Calculated properties

When HfIr2Cu in #139 is calculated with r2SCAN meta-GGA, the resistivity times mean free path, ρλ (in the basal plane) is 8.968 10⁻¹⁶ Ω m² and the resistivity times mean free path, ρλ (along c) is 11.69 10⁻¹⁶ Ω m². We ran r2SCAN meta-GGA on molybdenum monoarsenide (MoAs) in #187 (-1% uniaxial strain along [0001]) and found that its resistivity times mean free path, ρλ (in the basal plane) is 14.18 10⁻¹⁶ Ω m², its resistivity times mean free path, ρλ (along c) is 10.52 10⁻¹⁶ Ω m², its energy relative to the unstrained cell is 1.620 meV/atom and its uniaxial stress, positive in tension is -3.245 GPa. When MgLaPd2Si in #119 is calculated with DFT (PBEsol), the resistivity times mean free path, ρλ (in the basal plane) is 11.18 10⁻¹⁶ Ω m², the resistivity times mean free path, ρλ (along c) is 29.29 10⁻¹⁶ Ω m², the Poisson's ratio (Hill average) is 0.450, the longitudinal speed of sound in a polycrystal is 4.090 km/s, the transverse speed of sound in a polycrystal is 1.231 km/s and the elastic Debye temperature is 155.6 K. We ran DFT (PBEsol) on MoNbAl2 in #123 and found that its resistivity times mean free path, ρλ (in the basal plane) is 7.271 10⁻¹⁶ Ω m² and its resistivity times mean free path, ρλ (along c) is 8.520 10⁻¹⁶ Ω m². When PtNiCu2 in P4/mmm is calculated with DFT (PBEsol), the resistivity times mean free path, ρλ (in the basal plane) is 5.888 10⁻¹⁶ Ω m², the resistivity times mean free path, ρλ (along c) is 9.283 10⁻¹⁶ Ω m², the Poisson's ratio (Hill average) is 0.352, the longitudinal speed of sound in a polycrystal is 4.836 km/s, the transverse speed of sound in a polycrystal is 2.308 km/s and the elastic Debye temperature is 336.8 K. When WCu in P4/mmm (on the lattice of WIr) is calculated with SG4, the resistivity times mean free path, ρλ (in the basal plane) is 7.136 10⁻¹⁶ Ω m² and the resistivity times mean free path, ρλ (along c) is 10.74 10⁻¹⁶ Ω m². We ran r2SCAN meta-GGA on ZrAu in #123 (on the lattice of TiAu) and found that its resistivity times mean free path, ρλ (in the basal plane) is 5.421 10⁻¹⁶ Ω m² and its resistivity times mean free path, ρλ (along c) is 7.416 10⁻¹⁶ Ω m². When MoPt2Cu in #123 is calculated with r2SCAN meta-GGA, the resistivity times mean free path, ρλ (in the basal plane) is 8.580 10⁻¹⁶ Ω m² and the resistivity times mean free path, ρλ (along c) is 9.943 10⁻¹⁶ Ω m². When Pt3Li2 in #164 is calculated with DFT (PBEsol), the resistivity times mean free path, ρλ (in the basal plane) is 5.933 10⁻¹⁶ Ω m², the resistivity times mean free path, ρλ (along c) is 318.4 10⁻¹⁶ Ω m² and the Poisson's ratio (Hill average) is 0.313. We ran r2SCAN+D3(BJ)-ATM on Y2AuCu in #123 and found that its resistivity times mean free path, ρλ (in the basal plane) is 13.41 10⁻¹⁶ Ω m² and its resistivity times mean free path, ρλ (along c) is 11.11 10⁻¹⁶ Ω m². We ran DFT (PBEsol) on TiPd2Cu in I4/mmm and found that its resistivity times mean free path, ρλ (in the basal plane) is 16.88 10⁻¹⁶ Ω m², its resistivity times mean free path, ρλ (along c) is 9.019 10⁻¹⁶ Ω m², its Poisson's ratio (Hill average) is 0.315, its longitudinal speed of sound in a polycrystal is 5.569 km/s, its transverse speed of sound in a polycrystal is 2.894 km/s and its elastic Debye temperature is 401.9 K. When HfNbMo2 in P4/mmm is calculated with DFT (PBEsol), the resistivity times mean free path, ρλ (in the basal plane) is 5.702 10⁻¹⁶ Ω m² and the resistivity times mean free path, ρλ (along c) is 5.867 10⁻¹⁶ Ω m².